MnGa2WO8 (Cmmm) (at 600 K) was studied in r2SCAN+U, where its cubic force at classical thermal amplitudes (% of harmonic) equals 19, its percentage of the inverse lifetime of heat-carrying phonons due to four-phonon collisions equals 26 and its percentage of lattice thermal conductivity from wave-like tunnelling equals 22.
O6PdTeTi (No. 163) (at 600 K) was studied in r²SCAN, where its single-grain lattice thermal conductivity κl (a axis, 100 nm grain) equals 3.5 W m⁻¹ K⁻¹, its κL ∥ b (within one 100 nm grain) equals 3.5 W m⁻¹ K⁻¹ and its intragrain lattice thermal conductivity along c for a grain size of 100 nm equals 2.8 W m⁻¹ K⁻¹.